Simulation summary

1. Na2PtH4 in #139: MACE-MPA-0 (machine-learned potential) compression modulus 31 GPa
2. HfZr2NbO8 in #10: MACE-MPA-0 (machine-learned potential) compression modulus 248 GPa